formula & system & functional & remark & ¹⁷O isotropic hfcc [MHz] & ¹⁷O hyperfine principal value (smallest in magnitude) [MHz] & ¹⁷O hyperfine coupling A_yy (intermediate-magnitude principal value) [MHz] & ¹⁷O HFC tensor principal value of greatest magnitude [MHz] \\
\hline
amorphous InGaZnO4 of low density (4.75 g/cm³) & O atom (neighbours Ga at 1.80 Å (which has 3 O), Zn at 1.89 Å (4 O), Zn at 1.96 Å (4 O); 2.88 Å from the defect) at an O vacancy holding one H (charge 0; as H on metal; the missing O was bonded to 1 Ga and 3 Zn; nearest metals Ga at 1.6 Å, Zn at 1.8 Å, Zn at 2.2 Å, Zn at 3.7 Å and Zn at 3.8 Å) & LAK on r2SCAN geometries & not checked against measurements; a learned potential made the glass; this form is never the stable one in HSE06 & -66.8 & -51.0 & -51.7 & -97.7 \\